We ran DFT-r2SCAN on a (11-20) film of RbBS2 (approximately 8 Å thick) and found that its conduction band minimum below the vacuum level is 1.1 eV.